DFT results

Al5P2AsSb2 (I-4m2) by GW (G0W0@r2SCAN) → calculated minimum direct band gap 1.635 eV